DFT results

At the r²SCAN+rVV10 level, the (010) facet of Cd1 Mg2 Te3 (Cc) shows a VBM depth below vacuum of 6.00 eV.
According to r²SCAN, the (10-1) facet of Ca2 Cd1 O3 (C2/c) has a VBM depth below vacuum of 4.31 eV.
According to r²SCAN+rVV10, the (116) facet of Cd3 Mg3 Se4 Te2 (P-4m2) has a VBM depth below vacuum of 6.06 eV.
At the r²SCAN+rVV10 level, the (01-12) facet of O17 Sr7 V4 (R-3m) shows a VBM depth below vacuum of 7.04 eV.
At the r²SCAN level, the (100) facet of O5 S1 Sn1 (Pnna) shows a VBM depth below vacuum of 8.06 eV.
At the r²SCAN level, the (100) facet of Al1 Nb1 O6 Re1 (Cmmm) shows a VBM depth below vacuum of 5.44 eV.
At the r²SCAN level, the (101) facet of Cs1 Mg1 O4 P1 (Pnma) shows a VBM depth below vacuum of 4.93 eV.
At the r²SCAN level, the (10-10) facet of hexagonal InGaO3 (P6_3/mmc) shows a VBM depth below vacuum of 6.18 eV.
At the r²SCAN level, the (101) facet of Bi1 K1 Mg1 (Pnma) shows a VBM depth below vacuum of 2.87 eV.
At the r²SCAN+rVV10 level, the (130) facet of O8 Sr5 Y2 (Cmcm) shows a VBM depth below vacuum of 3.49 eV.
According to r²SCAN+rVV10, the (101) surface of BaNd2PdO5 (P4/mbm) (remark: 4f levels left out) has a VBM depth below vacuum of 4.07 eV.
At the r²SCAN level, the (01-12) facet of La4 O4 Se1 Te1 (P-3m1) shows a VBM depth below vacuum of 3.82 eV.
At the r²SCAN level, the (011) surface of Ca2AgIO6 (Pnnm) shows a VBM depth below vacuum of 5.52 eV.
At the r²SCAN+rVV10 level, the (001) facet of O3 Pt1 Te1 (P2_1/m) shows a VBM depth below vacuum of 4.52 eV.
At the r²SCAN+U level, the (311) facet of Hf2 O6 Ti1 (Pbcn) shows a VBM depth below vacuum of 7.02 eV.
According to r²SCAN, the (110) facet of Lu2 O7 Si2 (Fd-3m) has a VBM depth below vacuum of 5.76 eV.